* LaPbO2Br in I4mm, +2% biaxial strain in the (001) plane: PBEsol calculated VBM–CBM gap 2.6 eV
* β-HfMo2O8, ε_[100] = +1.5%, uniaxial: PBEsol (remark: without LO-TO splitting) highest optical phonon frequency at Γ 999 cm^-1
* BaMgGa3 in #119: PET-MAD-S 1.6 (machine-learned potential) atomic volume 24 Å³/atom
* SnSTe in #186: HSEsol density of states N(E) averaged over approximately EF ± 0.2 eV 0.200 states/eV per atom
* Be2Zn3CdS4Te2 in #1: LDA effective mass of electrons 0.17 m_0
* Sm3CoSn in Pm-3m, on the lattice of La3CoSn: optB86b-vdW+U density of states N(E) averaged over approximately EF ± 0.2 eV 1.314 states/eV per atom, near-EF spin polarization 72.45 %, maximum site-projected spin moment 5.238 μ_B
* KLi2P in #59: PBEsol lowest zone-center optical phonon frequency (negative if imaginary) 80.18 cm^-1
* Ti2MoCu in #123: PET-OMat-S (machine-learned potential) (remark: without LO-TO splitting) highest optical phonon frequency at Γ 283 cm^-1
* In4BiSb2Se in #121: r²SCAN volumetric mass density 5.728 g cm⁻³, average nearest-neighbor distance 2.821 Å, a-axis length 6.606 Å, unit-cell edge length c 13.16 Å, average distance from Sb to its 4 nearest neighbors 2.860 Å, average distance from Bi to its 4 nearest neighbors 2.927 Å
* ScGaAl2N4 in #160: PET-OMAD-S+D3(BJ) (machine-learned potential) lowest zone-center optical phonon frequency (negative if imaginary) 84.23 cm^-1
* Ba2SeH2 in Fmmm: PBEsol highest Γ-point phonon frequency of the simulation cell 878.6 cm^-1
* Ag3SbO4 in #218, ε_[110] = +1%, uniaxial: PBEsol lowest zone-center optical phonon frequency (negative if imaginary) -33.90 cm^-1